Computed values

With r2SCAN, we obtain for Al substituting for Mo at the coincidence interface of tetragonal MoSi2(110) with bcc Ta(110) (one solute atom per 1.06 nm², matched at 3:7 surface cells, rotated by 24.7°, Ta strained by 1.4% and -3.1%) (remark: not checked against measurements; an idealized interface, with no sites tried inside the Ta; the conductor would break within itself first) an EFS^seg, bulk MoSi2 substitutional site to MoSi2 fracture surface (negative if bound) of -3.28 eV.